Crystal & Space group & Theory & Result \\
\hline
NbPd$_5$Zn$_4$ & P4/mmm, tetragonal & r2SCAN & interband ε2 (0.5 eV) 56; interband ε2 (0.75 eV) 58; interband ε2 (1 eV) 46; interband ε2 (1.25 eV) 29; interband ε2 (1.5 eV) 22; interband ε2 (2 eV) 14 \\
RaAg$_2$O$_4$ & I4$_1$/a, tetragonal & r2SCAN + spin-orbit coupling & valence spin splitting 0.00 meV; valence spin splitting coefficient α 0.00 eV Å; conduction spin splitting 0.00 meV; conduction spin splitting coefficient α 0.00 eV Å \\
C$_6$H$_{10}$N$_4$O$_6$ & C2/c, monoclinic & r2SCAN+rVV10 & mean Bader charge (C) 0.10 e; mean Bader charge (H) 0.35 e; mean Bader charge (O) -0.58 e; mean Bader charge (N) -0.16 e \\
TlAuSnTe$_2$ & P2/c, monoclinic & r2SCAN+rVV10 & reflectance (450 nm) 49 %; reflectance (550 nm) 48 %; reflectance (633 nm) 48 %; reflectance (650 nm) 48 % \\
La$_8$Sn$_2$Ge & C2/m, monoclinic & r2SCAN & mean Bader charge (La) 0.72 e; mean Bader charge (Sn) -1.89 e; mean Bader charge (Ge) -1.98 e \\
Ba$_3$WP$_4$ & Pbca, orthorhombic & r2SCAN+rVV10 & mean Bader charge (Ba) 1.38 e; mean Bader charge (W) 1.08 e; mean Bader charge (P) -1.30 e \\
Y5Al & C2/m & r2SCAN & log moment slope with log volume 0.45; hydrostatic bulk modulus 44.2 GPa \\
La$_4$VOSe$_6$ & P6$_3$mc, hexagonal & r2SCAN & shear modulus 32.8 GPa; Young's modulus 85.1 GPa; Poisson ratio 0.30; density 6.20 g/cm³; hydrostatic bulk modulus 70.2 GPa; universal anisotropy index 0.08 \\